Simulation summary

| crystal | system | functional | remark | Bader charge on Zr [e] | summed ligand Bader charge [e] | displacement of the Zr atom away from the surface [angstrom] | minimum bond length of the Zr atom to the surface [angstrom] | number of surface bonds retained by the Zr atom |
|---|---|---|---|---|---|---|---|---|
| β-ZrF4(100) | top Zr atom (originally bonded to 6 F) carrying 2 OH (the surface has 2 F fewer), 1.54 nm² cell | r²SCAN+rVV10 | - | 2.82 | -1.22 | 0.02 | 2.05 | 4 |
| fluorinated m-ZrO2(-111) with 18.0 F/nm² | top Zr atom (originally bonded to 6 F; already out on the surface, 6.4 Å from its lattice site) carrying 1 CH3COO (the surface has 1 F fewer), 1.33 nm² supercell with the surface rebuilt | r²SCAN+rVV10 | the surface has many rebuilt forms, and lower ones may exist; the surface is metastable, as it has a lower form | 2.83 | -0.64 | -0.36 | 2.13 | 3 |